formula  space group  functional  result
Ac4LaN5  I4  r2SCAN  electron mass m* in the basal (ab) plane 0.24 m_e; electron effective mass along c 1.4 m_e
Sc8PTe4S3  R-3m  r2SCAN  ε″ (interband, 3 eV) 6.0; ε″ (interband, 5 eV) 7.6
AlZn7La2  P-4m2  r2SCAN  average QTAIM charge of La 1.49 e; average QTAIM charge of Zn -0.52 e; average QTAIM charge of Al 0.63 e
orthorhombic AlDyO3  -  r2SCAN  C44 149 GPa; C55 108 GPa; C66 173 GPa
ScPt2Zn3  P6/mmm  r2SCAN  worst-axis ρ0λ 12.5 ×10⁻¹⁶ Ω m²
C6H9BrN2O6P2  P-1  r²SCAN+rVV10  K/G 2.06; longitudinal wave velocity 3.96 km s⁻¹; S-wave velocity VS 2.15 km s⁻¹; mean sound speed 2.40 km s⁻¹; θD 324 K; minimum phonon thermal conductivity 0.94 W m⁻¹ K⁻¹
EuK3F7  Cm  r2SCAN  effective valence band density of states (300 K) 1.2e+21 cm⁻³; energy separation to the next valence band of the same spin 0.01 eV; separation of the valence-band edges of the two spin channels 0.10 eV
C18H14AuCl2PS  P-1  r²SCAN+rVV10  C–H nearest-neighbor distance 1.08 Å; smallest carbon–carbon separation d_min 1.39 Å; C–P nearest-neighbor distance 1.78 Å; Au–C nearest-neighbor distance 2.04 Å; P–S nearest-neighbor distance 2.04 Å; Au–Cl nearest-neighbor distance 2.33 Å
GaBiSr2O6  I4/m  r2SCAN  average atomic basin volume of strontium from Bader analysis 16.1 Å3; average atomic basin volume of bismuth from Bader analysis 11.9 Å3; average atomic basin volume of gallium from Bader analysis 6.9 Å3; average atomic basin volume of oxygen from Bader analysis 13.2 Å3
ZrYSi2  Pmc2_1  r2SCAN  Vzz at the Y nucleus 1.03 ×10²¹ V/m²; quadrupole asymmetry parameter for yttrium 0.53; Vzz at the Zr nucleus -1.38 ×10²¹ V/m²; quadrupole asymmetry parameter for zirconium 0.83; Zr NQCC (absolute value) 5.86 MHz; highest zero-field quadrupole resonance frequency of the Zr nuclei 1.59 MHz
C14H15NO2S  P-1  r²SCAN+rVV10  C 2p electron count per atom (filled states) 2.9; centroid of the occupied C 2p PDOS (E_VBM = 0) -4.10 eV; H 1s electron count per atom (filled states) 0.7; centroid of the occupied H 1s PDOS (E_VBM = 0) -5.15 eV; O 2p electron count per atom (filled states) 4.8; centroid of the occupied O 2p PDOS (E_VBM = 0) -3.25 eV
Pu2ThSe3  C2/m  r²SCAN+rVV10  average atomic basin volume of thorium from Bader analysis 24.0 Å3; average atomic basin volume of plutonium from Bader analysis 22.0 Å3; average atomic basin volume of selenium from Bader analysis 28.0 Å3